Simulation summary

Calculations on orthorhombic CoScGe(101) surface (Pnma) (terminated by ScGe over Sc) with r2SCAN yield a mean tensile surface stress (τ$_{11}$ + τ$_{22}$)/2 of 0.7 N/m.
Calculations on substitutional Lu on the Hf site in polar orthorhombic hafnium dioxide (Pca2$_{1}$) with HSE06 (remark: the host may rearrange around Lu_Hf(+1)) yield an E(+1/0) - E$_{VBM}$ of 0.44 eV and an E$_{CBM}$ - E(+1/0) of 5.64 eV.
Calculations on stannite CZGSe(110) surface (I-42m) (terminated by ZnGeSe$_{2}$ over Cu$_{2}$Se$_{2}$) with r2SCAN yield an E$_{vac}$ − E$_{F}$ of 5.42 eV.
With HSE06, we obtain for monoclinic Ca$_{2}$(C$_{2}$O$_{4}$)Cl$_{2}$·2H$_{2}$O(021) surface (C2/m) (terminated by O$_{2}$Cl over C, from the bulk band edges) an E$_{vac}$ − E$_{CBM}$ of 3.12 eV.
With HSE06, we obtain for In vacancy in ZnIn2Se2S2 (P1) (site 1a at 0.5 0.49 0.0) (remark: further charges may be stable) an E(-2/-3) - E$_{VBM}$ of 1.93 eV and an E$_{CBM}$ - E(-2/-3) of 0.25 eV.
Calculations on orthorhombic CrCa$_{3}$N$_{3}$(110) surface (Cmcm) (terminated by Ca over N and Ca) with r2SCAN yield an E$_{vac}$ − E$_{F}$ of 2.79 eV.
With r2SCAN with HSE06 band edges, we obtain for the Mg vacancy in rhombohedral ordered Mg$_{0.5}$Zn$_{0.5}$Se$_{0.5}$S$_{0.5}$ (R3m) a zero-phonon transition energy for electron capture by the q = -1 defect of 1.57 eV, a lattice reorganization energy λ (e⁻ capture, initial q = -1) of 0.57 eV, an average vibrational quantum for electron capture by a centre of charge -1 of 22 meV, a lower bound on the HR factor for electron capture at charge -1 of 25.8, a classical nonradiative multiphonon (NMP) barrier for electron capture in charge state -1 of 0.44 eV and a vertical emission energy for radiative electron capture by the -1 state of 1.01 eV.
With r2SCAN with HSE06 band edges, we obtain for substitutional vanadium on the Cd site in monoclinic Cd$_{2}$Na$_{3}$AsO$_{6}$ (C2/m) (at the allowed chemical potentials that minimize its formation energy) a defect formation energy at mid-gap of 0.55 eV.